Calculated properties

compound & space group & method & lowest q = 0 optical phonon frequency ν$_{opt}$ (minus sign if imaginary) [1/cm] \\
\hline
Ag2ZnSiS4 & I-4 & PET-OMAD-S (machine-learned potential) & 36.55 \\